DFT results

crystal; space group; method; theoretical band gap Eg [eV]
orthorhombic YNi3Al2; Cmmm; DFT-LDA; 0.00